DFT results

We ran PBE0-D3(BJ) on r2SCAN+rVV10 geometries on the reaction Si-CH3 + NH3 → Si-NH2 + CH4 of one molecule with one Si-CH3 bond in low-k organosilicate glass (SiCOH) with a 1:3 CH3:Si ratio (Si30C10O55H30 supercell) (one bond chosen for product stability, 1.83 Å long, coordination 3 O + 1 C at the attacked Si and 3 H + 1 Si at the leaving C, angles to the bond at that C 109°, 112°, 113°) (remark: the same calculation in r2SCAN+rVV10 missed its lab check on reaction energies; the glass is a bond-switching model) and found that its ΔE_rxn (vs. free molecule + empty glass, by-product removed to the gas phase, negative = favourable) is -0.79 eV.
We ran RPBE//rev-vdW-DF2 on loss of one H atom from adsorbed CH2C(CH2)NH2 to the surface, forming CH2C(CH2)NH* and H*, on Si-terminated NiSi2(111) (remark: not checked against measurements) and found that its energy change of the surface reaction, each species adsorbed on its own is -0.22 eV.
When CH3CH(CH3)NC(CH3)O* → CH3CH(CH2)NC(CH3)O* + H* on Co(0001) is calculated with RPBE//rev-vdW-DF2 (remark: not checked against measurements), the energy change of the surface reaction, each species adsorbed on its own is 0.31 eV.
We ran rev-vdW-DF2//r2SCAN+rVV10 on the reaction O-H* + GeH4 → O-GeH3* + H2 on non-crystalline SiO2 with 4.1 surface OH groups per square nanometer (1.45 nm² periodic slab model) (remark: not checked against measurements; one patch of a glass that a learned potential made; the slab has a lower form) and found that its energy of the adsorbed products relative to the separated reactants is -0.24 eV, its reaction energy from the separated reactants to the separated products is -0.19 eV and its ΔE_des (gaseous product) is 0.05 eV.